[PBEsol] In3GaAs2Bi2 (Pmm2), on the lattice of In3GaAs2Sb2: density of states within about 0.2 eV of the Fermi level = 0.055 states/eV per atom
[r2SCAN] TaLaSi (P4/nmm), at the lattice parameters of LaZrSi: resistivity from phonons at 300 K (in the basal plane) = 64.33 μΩ cm, resistivity from phonons at 300 K (along c) = 112.9 μΩ cm, electron-phonon coupling constant λ = 0.358, electrons' mean free path at 300 K = 4.119 nm
[SevenNet-l3i5 (machine-learned potential)] Ga2YLa (Amm2): volume = 26.2 Å³/atom
[MGGAC] AgCs2PBr6 (Fm-3m): mean electron mass = 0.27 m_e
[PBEsol] ordered Sn0.25Si0.75 (P-6m2) (remark: without LO-TO splitting): top optical phonon = 461 cm-1
[PBEsol+DMFT] NiHfP (P-6m2), (0001) in-plane biaxial strain of +2.4%: largest lasting moment of a d shell in the paramagnet = 0.037 μB, largest instantaneous moment of a d shell = 0.990 μB, mass enhancement of the quasiparticles = 1.081
[r2SCAN] ordered Sr0.25Ba0.75S (P4/mmm): volume = 31.8 Å³/atom
[PBEsol] ZrInAgSe3 (P2_1/m): elastic Debye temperature = 207.1 K
[HSE06] wurtzite cadmium selenide: calculated smallest direct gap = 1.530 eV; vs observed: band gap = 1.74 eV (α, 298 K)
[WC] AlLa3S (Pm-3m): density of states within about 0.2 eV of the Fermi level = 0.652 states/eV per atom
[PBEsol] ordered Mg0.75Zn0.25O (Pm): energy of formation = -2.36 eV/atom
[PBEsol+DMFT] Mn5Al2 (R-3m): largest lasting moment of a d shell in the paramagnet = 2.009 μB, largest instantaneous moment of a d shell = 2.646 μB